Within r²SCAN, Ag2CuGeS4 in Pmn2_1 is found to have a B0 of 67 GPa.
La5Mo2O12 in P1 was studied in r2SCAN+U, where its B0 equals 136 GPa.
Within r2SCAN+rVV10, LiGaBr4 in P21/c is found to have a B0 of 14 GPa.
Ba2ZnSe2F2 in P-4m2 was studied in r²SCAN, where its B0 equals 53 GPa.
Mg5CuAg4 in P4/mmm was studied in r²SCAN, where its B0 equals 72 GPa.
La6Ge2VS14 in P3 was studied in r²SCAN, where its B0 equals 64 GPa.
Within r²SCAN, SrSi2O5 in Cmce is found to have a B0 of 138 GPa.
Mg3In13 in P4/mmm was studied in r²SCAN, where its B0 equals 44 GPa.